{"compound": "HfTi2NbN4", "space_group": "C2/m", "system": "Zr substituting for Hf, 25% Zr", "method": "DFT-PBEsol", "remark": "doubtful: a reported test of magnetic order or of stability may not show what is said of it", "density of electronic states g(E) within roughly 0.4 eV on either side of the Fermi level [states/eV per atom]": 0.383}
{"compound": "YScAlN₃", "space_group": "P3m1", "method": "PET-MAD-S 1.6 (machine-learned potential)", "bulk modulus [GPa]": 189}
{"compound": "B2 SrCd", "system": "neutral interstitial nitrogen atom, 32-atom cell, Sr-rich growth conditions", "method": "DFT-PBEsol", "defect formation energy [eV]": -0.33}
{"compound": "TiAl₄", "space_group": "R-3m", "system": "(11-20) surface, 4.4 Å thick film", "method": "DFT-r2SCAN", "density of electronic states g(E) within roughly 0.2 eV on either side of the Fermi level [states/eV per atom]": 0.632}
{"compound": "Hf4ZrN5", "space_group": "Immm", "method": "PET-MAD-S 1.6 (machine-learned potential)", "enthalpy of formation [eV/atom]": -1.93}
{"compound": "Ga₂AlSb₃", "space_group": "P3m1", "method": "DFT-PBE", "remark": "doubtful: the gap is so narrow that the bands may be crossed or inverted", "calculated energy band gap [eV]": 0.05}
{"compound": "wurtzite InN", "space_group": "P63mc", "system": "(10-10) surface, 6.1 Å film", "measured": "InN (P63mc): electron affinity = 5.7 eV", "method": "DFT (LDA)", "conduction band minimum below the vacuum level [eV]": 4.82}
{"compound": "Zr2Rh", "space_group": "I4/mcm", "system": "Ni substituting for Rh, 1 in 8", "method": "DFT-PBEsol", "substitution energy E_sub [eV]": 0.64}